## reaction IrCp(CO)2* → Ir(cyclo[CCHCHCHCH])(CO)2* + H* on Ir(211) precovered with 7.7 CO per nm², 1.82 nm² cell
rev-vdW-DF2 results
length of the breaking C-H bond in the transition state: 1.61 angstrom
abs(ν_imag) at the TS, rigid slab: 681 cm-1
net Bader charge of the adsorbate at the transition state: -0.05 e
zero-point energy contribution to the forward activation barrier: -0.13 eV

## the reaction HCHO* → HCO* + H* on Rh(111) precovered with 1.9 acac per nm², 1.57 nm² cell, acac: acetylacetonate
rev-vdW-DF2 results
length of the breaking C-H bond in the transition state: 1.47 angstrom
abs(ν_imag) at the TS, rigid slab: 606 cm-1
net Bader charge of the adsorbate at the transition state: -0.42 e
zero-point energy contribution to the forward activation barrier: -0.14 eV